Calculations on the recoil ejection of HfF from the surface of fluorinated monoclinic HfO2(-111), with 18.3 F per nm² (kick along the outward normal to the group HfF as a whole with ligands that it shared with its neighbours, which has 3 Hf-O, 3 Hf-F and 1 F-Hf bonds to the surface and whose Hf lies 2.23 Å below the highest atom, 1.31 nm² cell at 0 K, one trajectory after a recoil of 22.28 eV, the departing fragment being the kicked atoms with any ligands that hung on them, less any that have broken away) with r2SCAN molecular dynamics yield a F_max, restoring force on the departing fragment of 7.09 eV/Å and an upward displacement of the departing fragment at the peak retarding force of 2.79 Å.
With r2SCAN+rVV10, we obtain for the etch step CH3Cl(g) → CH3 (on 1 Ge) + Cl (on 1 Ge) (CH3Cl breaking its C-Cl bond) on bare Ge(111), with adatoms and rest atoms (2×2) (1.66 nm² surface cell) (remark: its k-points omit Γ, so the gap may be too wide) a HOMO level of the slab before the etch step (E_vac = 0) of -4.79 eV and an E_LUMO − E_vac of the slab before reaction of -4.20 eV.
Calculations on the Mg-Mg pair (Mg_B–Mg_B) in zinc-blende boron nitride (charge 0, spin 1, about C2v symmetry, nucleus: N with 3 B at 1.51 to 1.53 Å and 1 Mg at 1.84 Å, 2.75 Å from the atom with the most spin, mean of 2 alike) with r2SCAN on HSE06 geometries (remark: probably depends on the cell's size; in a test radical the isotropic part was over 25% off the all-electron value) yield an isotropic ¹⁴N hfcc of 4.12 MHz and a nitrogen-14 anisotropic hyperfine parameter (A∥ − a)/2 of 3.76 MHz.
Calculations on the reaction 3 HfN(s) + (CH3)3CNH2(g) → Hf3N4(s) + 5/4 C(s) + 11/4 CH4(g) with RPBE//rev-vdW-DF2 (remark: not checked against measurements) yield a ΔE_el for the reaction of -1.28 eV, a free energy of reaction, ΔG_r, at 200 °C and a partial pressure of 1 bar for each gas of -2.48 eV, a free energy of reaction, ΔG_r, at 300 °C and a partial pressure of 1 bar for each gas of -2.68 eV and a free energy of reaction, ΔG_r, at 400 °C and a partial pressure of 1 bar for each gas of -2.87 eV.
With rev-vdW-DF2 on r2SCAN+rVV10 geometries, we obtain for the reaction Al-N + H2S → Al-SH + H-N of one molecule with one Al-N bond in glassy AlN (for a single typical 1.97 Å bond, target Al 4-fold coordinated by N, leaving N 4-fold by Al at 89°, 107° and 112° to the bond) (remark: the same calculation in r2SCAN+rVV10 missed its lab check on reaction energies; a learned potential made the glass; other bonds change too; the search is unsure in glasses with a metal; the molecule falls apart with no barrier) an energy of reaction from the separated gas molecule and glass, negative when energetically favored of 4.38 eV.
Calculations on Ni(CO)4(ads) → Ni(CO)3(ads) + CO(ads) on Ni2Al3(10-11) with Al termination with RPBE//rev-vdW-DF2 yield an activation energy from the adsorbed reactant of 0.23 eV and an E_a,app (from the gas-phase reactant) of -0.14 eV.
Calculations on the removal of one surface atom as SiF4(g) on 4H-polytype SiC(000-1) with a single H on each top C atom, after it has adsorbed 6.1 HF per nm² (0.98 nm² surface cell) with rev-vdW-DF2//r2SCAN+rVV10 (remark: not checked against measurements; a rebuilt layer, which a real surface needn't reach; an upper bound; on the hexagonally stacked one of this polytype's two terraces) yield a ΔE_removal at the most favorable site found, with any ligands drawn from the surface of 2.78 eV.
With collision theory for hard spheres 5 Å across, we obtain for the gas-phase oxidative addition IrCp + HCl → IrHCpCl (remark: not checked against measurements; no saddle was found, and the real rate may be far lower; needs a change of spin, so may be far slower; may be far slower at low pressure) a base-10 logarithm of an upper bound to the singlet-path bimolecular rate constant in cm³ molecule⁻¹ s⁻¹ at 100 °C in the high-pressure limit of -9.4, a base-10 logarithm of an upper bound to the singlet-path bimolecular rate constant in cm³ molecule⁻¹ s⁻¹ at 200 °C in the high-pressure limit of -9.4, a base-10 logarithm of an upper bound to the singlet-path bimolecular rate constant in cm³ molecule⁻¹ s⁻¹ at 300 °C in the high-pressure limit of -9.3 and a base-10 logarithm of an upper bound to the singlet-path bimolecular rate constant in cm³ molecule⁻¹ s⁻¹ at 400 °C in the high-pressure limit of -9.3.
Calculations on Ta substituting for Cu at the Σ5 (310)[001] symmetric tilt grain boundary in θ-CuAl2 (1.1 solute atoms per nm²) with PBEsol (remark: not checked against measurements; may include another fault beside the boundary; a lower, rearranged form isn't counted) yield a ΔE_seg, most stable site, referenced to the like site in bulk CuAl2 (negative for binding) of -0.39 eV.
Calculations on the band of the less bonded S-H stretch of hydrogen-bonded SH2 bonded to Zn (2 modes per cell) at the reacting site before the step S-H* + MoO2Cl2 → S-MoO2Cl* + HCl on cubic (zinc-blende) ZnS(110) with H2S adsorbed two-thirds molecularly and one-third dissociatively as SH and H, at one molecule per surface Zn site (cell area 1.2 nm²) with r2SCAN+rVV10 (remark: not checked against measurements) yield an infrared intensity I_⊥ (per cell, field perpendicular to the surface plane) of 0.2 km/mol.
Calculations on an O atom (bonded to 1 Ga and 3 Zn; 3.07 Å from the defect) at an O vacancy holding one H (charge -1; as H on metal; the missing O was bonded to 4 Zn; nearest metals Zn at 1.7 Å, Zn at 2.0 Å, Zn at 2.3 Å, Zn at 2.7 Å and Zn at 3.3 Å) in amorphous Ga-Zn oxide (Ga:Zn = 1:2) with HSE06 on r2SCAN geometries (remark: such values missed their lab check; a learned potential made the glass; it may ionize in a larger cell; metals trap two of the electrons, and in HSE06 such forms are almost never as stable as charge +1; includes a lasting rearrangement of the glass) yield a ¹⁷O quadrupolar coupling constant C_Q of 1.84 MHz.
With transition-state theory on PBEsol with r2SCAN+rVV10's prefactor, we obtain for Al/Au(111) (single adatom, B step, triangular microfacet) (remark: the same calculation in r2SCAN+rVV10 missed its lab check on barriers; the adatom is metastable, as it's lower once it enters or rearranges the surface; only a scale, as the barrier is under 3 kT) a Γ_hop per path on the terrace at 250 °C of 3e+11 s⁻¹ and a Γ_hop per path on the terrace at 400 °C of 5.2e+11 s⁻¹.
With r²SCAN, we obtain for an O atom (bonded to 3 Ga; 3.59 Å from the defect) at interstitial H (charge +1; as a hydroxyl; nearest metals Ga at 2.3 Å, Ga at 2.5 Å, Zn at 2.6 Å, Ga at 2.6 Å and Zn at 3.1 Å) in amorphous Ga-Zn oxide (Ga:Zn = 5:1) (remark: not checked against measurements; a learned potential made the glass; without the cell's charged background, about 0.2 eV higher per unit of positive charge; with the core hole its sign may differ) an initial-state oxygen 1s core-electron binding energy minus its mean value in the film without defects of -0.50 eV and a ΔE_B(O 1s, initial state) with respect to the same site in the defect-free cell of -0.25 eV.
With HSE06-D3(BJ) on r2SCAN+rVV10 geometries, we obtain for a bilayer of GaSe-type Ga2SSe (Se-Ga-Ga-S from the bottom) on ZrS2 in AbC AbbA stacking (sites lettered from the bottom, anions in capitals, strained to a common lattice) (remark: not checked against measurements) an out-of-plane potential difference (top minus bottom, in vacuum) of -177.4 mV.
With RPBE on r2SCAN geometries, we obtain for an Li atom occupying an Ti site in amorphous Ti38B25N37 (averaged over the different sites) (remark: not checked against measurements; a learned potential made the glass) a substitutional defect formation energy (bulk Li and bulk Ti reservoirs) of 1.08 eV.
With r2SCAN+rVV10, we obtain for an anatase TiO2 supercell of 16 formula units with 1 Dy and 1 Ta substituting for Ti (stress-free P1 structure, lowest-energy arrangement identified, parent anatase axes, a ≤ b) (remark: not checked against measurements) a lattice parameter a of 3.806 Å, a lattice parameter b of 3.808 Å, a lattice constant c of 9.718 Å, a V per formula unit of 35.21 Å3 and a maximum deviation of the cell angles from 90° of 0.4 deg.
With G0W0@ωB97X-D3(BJ)//ωB97X-D3(BJ), we obtain for gaseous TaCl5(NHMe2) (name: pentachloro(dimethylamine)tantalum) (remark: not checked against measurements) an ionization energy of occupied level 7, counted from the highest, degenerate levels grouped of 13.4 eV, an ionization energy of occupied level 8, counted from the highest, degenerate levels grouped of 13.9 eV, an ionization energy of occupied level 9, counted from the highest, degenerate levels grouped of 14.2 eV, an ionization energy of occupied level 10, counted from the highest, degenerate levels grouped of 14.5 eV, an ionization energy of occupied level 11, counted from the highest, degenerate levels grouped of 14.5 eV and an ionization energy of occupied level 12, counted from the highest, degenerate levels grouped of 15.1 eV.
With rev-vdW-DF2, we obtain for H2* -> 2 H* on Si-terminated Mo5Si3(110) (remark: not checked against measurements) a reaction energy relative to isolated adsorbed species, without coadsorbate interactions of -1.01 eV.
Calculations on the reactant complex of the gas-phase protolysis Ta(CH3O)4(OH) + H2O → Ta(CH3O)3(OH)2 + CH3OH (singlet) with ωB97X-D3(BJ) yield a ΔS(298 K, 1 bar) relative to separated reactants of -140.0 J/(mol K) and a Hirshfeld fragment charge (first reactant) of -0.16 e.
With ωB97M-V/SMD//B3LYP-D4, we obtain for Zr-O bond breaking by H2O2(aq), without O-O scission, in ZrO2 modeled as a Zr(OH)3-OZr(OH)3 cluster (pathway other than the lowest located, new ligand first coordinates at the metal center, 3 additional waters treated explicitly, 1 molar etchant) (remark: this method missed its lab check; the metal has fewer neighbors than in many solids, so may react far more easily than its film; the metal may hold too few waters; ωB97M-V's barriers on metals are below measured ones; forms with a further bridge, which can be much lower, were left out) a free energy of activation ΔG_act (25 °C, max. rise from reactants or any prior minimum) of 60.6 kJ/mol.
With DD-PBE0 on r2SCAN geometries, we obtain for an extra Mg atom in borophosphosilicate glass with three B and two P to 14 Si (mean over cells' lowest sites) (remark: not checked against measurements; the glass is a bond-switching model) a transition level ε(2+/0) measured from the VBM of 5.47 eV.
With transition-state theory on HSE06-D3(BJ)//r2SCAN+rVV10, we obtain for the etch step (*N)2(*NH)GeF + HCl(g) → (*N)2GeClF···*NH2 (HCl adding across the Ge-N back bond (to *NH); Ge in place of the reacting Si atom) on β-Si3N4(0001) with a mixed termination of 6.0 NH2 nm⁻² and 6.0 NH nm⁻² (1.50 nm² surface cell) (remark: r2SCAN+rVV10 missed its lab check on barriers; a higher saddle may lie on the way; a proton is already shared or passed in the adsorbed state) a log10 of the rate constant in s⁻¹ for passage from the adsorbed state through the TS at 25 °C of -7.8, a log10 of the rate constant in s⁻¹ for passage from the adsorbed state through the TS at 250 °C of 1.2 and a log10 of the rate constant in s⁻¹ for passage from the adsorbed state through the TS at 600 °C of 6.0.
Calculations on an O atom (bonded to 1 In and 3 Zn at 1.92 to 2.17 Å) in a-In-Zn-O (cation ratio In:Zn = 1:5) (non-defective cell, melt-quench realization 3) with r²SCAN (remark: such values missed their lab check; a learned potential made the glass) yield a ¹⁷O quadrupolar coupling constant C_Q of 2.55 MHz and an asymmetry parameter of the nuclear quadrupole interaction of 0.35.
Calculations on the Y-Si pair (Y_Hf–Si_Hf) in zircon-type hafnium silicate (charge 0, spin 1/2, about Cs symmetry, nucleus: O with 1 Si at 1.70 Å and 1 Y at 2.50 Å, with the most spin) with DD-PBE0 on HSE06 geometries (remark: a lower, rearranged state exists) yield a ¹⁷O A_iso of -45.8 MHz, an A_dip(¹⁷O) (A∥ = A_iso + 2A_dip) of -131 MHz, a ¹⁷O quadrupole coupling constant of -14.9 MHz and a Voronoi spin population of the atom of 0.887 electrons.
Calculations on the metal with the most spin at an O vacancy holding one H (charge 0; with one electron trapped on metals) in InGaZnO4 quenched into the amorphous state at 3 K ps⁻¹ with r²SCAN (remark: not checked against measurements; a learned potential made the glass; this method's Ga and In couplings were 30 to 70% too small in two measured radicals; the isotropic part lacks core polarization; such forms are almost never the stable ones; most sites may ionize in a larger cell; some sites aren't minima in HSE06) yield an isotropic ¹¹⁵In hyperfine coupling, mean over 6 sites where that is In of 3018 MHz, an A_iso(¹¹⁵In) (min. of 6 sites where that metal is In) of 1143 MHz, an isotropic ¹¹⁵In HFCC (maximum over 6 sites with In as that atom) of 7256 MHz and a variation (1σ) of the isotropic hyperfine coupling constant of the ¹¹⁵In nucleus over 6 sites where that metal is In of 2214 MHz.
Calculations on a Ga atom (neighbours O at 1.80, 1.88 and 1.99 Å; H at 1.79 Å; nearest metal Zn at 2.70 Å; 1.7 Å from the defect) at an O vacancy holding one H (charge 0; as H on metal; the missing O was bonded to 3 Ga; nearest metals Ga at 1.7 Å, Ga at 2.0 Å, Ga at 2.0 Å, Zn at 3.5 Å and Ga at 3.5 Å) in a-Ga-Zn-O (cation ratio Ga:Zn = 2:1) with LAK on r2SCAN geometries (remark: not checked against measurements; a learned potential made the glass; the isotropic part lacks core polarization; this form is never the stable one in HSE06) yield an isotropic hyperfine coupling a_iso of gallium-69 of 486 MHz, a ⁶⁹Ga hyperfine tensor eigenvalue closest to zero of 453 MHz, a ⁶⁹Ga hyperfine tensor eigenvalue of second-largest magnitude of 460 MHz and a principal ⁶⁹Ga hyperfine coupling constant of largest magnitude of 544 MHz.
Calculations on an intact Si-O bond near the SiO2/Si interface on the (001) face (0.7 Å into the amorphous SiO2 from interface 1, total charge 0, reaction: among the atoms of Si-O + HF, a step that breaks F-H and forms Si-F and O-H) with HSE06 (remark: one path at one site in one model; a more direct path may be much lower; not checked against measurements) yield an apparent activation energy relative to the separated neutral site and gas-phase HF of 1.11 eV.
With LAK on r2SCAN geometries, we obtain for an O atom (bonded to 1 In and 2 Ga; to 1 In, 1 Ga and 1 Zn without the defect; 3.20 Å from the defect) at interstitial H (charge +1; as a hydroxyl; nearest metals Ga at 2.5 Å, In at 2.6 Å, Zn at 2.7 Å, In at 2.8 Å and Ga at 2.8 Å) in amorphous indium gallium zinc oxide with an atomic ratio of In:Ga:Zn = 2:3:1 (remark: such values missed their lab check; a learned potential made the glass) a ¹⁷O quadrupolar coupling constant C_Q of 3.42 MHz.
Calculations on a surface O atom (bonded to Cu, and to C and Zn of the adsorbate; 1.1 Å above the adsorbate-free surface's top heavy atom) beside reacted ZnEt2 (split into C2H5Zn (on Cu and O) and C2H5O (with O from the slab, with no bond to the surface)) on bare Cu2O(111) (coverage 0.81 per nm²) with r2SCAN+rVV10 (remark: another termination may be more stable; the surface is metastable, as it has a lower form; includes a rearrangement of the slab; other products may be lower) yield a r(O-Cu) of 1.85 Å, an O–C bond length to the adsorbate of 1.44 Å and an O–Zn bond length to the adsorbate of 1.92 Å.
Calculations on tungsten-doped Ga2O3 in the α (R-3c) phase (W on 6.25% of Ga sites, 2.6×10²¹ W atoms per cm³) (periodic dopants in charge state q = 0, undoped lattice parameters from r2SCAN, w/o SOC) with LAK on r2SCAN geometries (remark: not checked against measurements) yield a mag. moment/dopant of 3 μ_B, a W local moment of 2.31 μ_B and a spin magnetic moment on the atoms coordinating W of 0.14 μ_B.
Calculations on an ordered monolayer of the carboxylic acid C12H22O2 (R-COOH → RCOO* + ½ H2, R = undec-10-enyl) on bare TiN(100) (3.74 molecules per nm², 1 per cell) with r2SCAN+rVV10 on rev-vdW-DF2 geometries (remark: not checked against measurements) yield an average reaction energy per adsorbate (uncoated surface and gas as reference, negative = favourable) of -3.39 eV and a WF of the uncoated surface of 2.80 eV.
With r²SCAN, we obtain for substitutional Na on the Si site (Na_Si) in silicon carbodiimide nitride (space group #41) a QTAIM charge of the Na atom with the defect in the +3 charge state of 0.91 e, a QTAIM charge of the Na atom with the defect in the 0 charge state of 0.89 e, a QTAIM charge of the Na atom with the defect in the -1 charge state of 0.88 e, a QTAIM charge of the Na atom with the defect in the -2 charge state of 0.87 e and a QTAIM charge of the Na atom with the defect in the -3 charge state of 0.86 e.